Simulation summary

Crystal, System, Functional, Remark, Transition level below conduction band (0/-2) [eV]
interstitial O in amorphous In-Ga-Zn-O with an In:Ga:Zn atomic ratio of 1:1:2, "site whose q = 0 relaxed structure is a peroxide, cation distances 1.97 Å (Ga) and 2.05 Å (Ga) for one O, 1.92 Å (Ga) and 1.95 Å (Zn) for the other", hybrid DFT (HSE06), "a learned potential made the glass; not checked against measurements, and a related check on crystals missed; the RPA puts such levels lower in energy; one site in one model; includes a lasting rearrangement of the glass", 0.91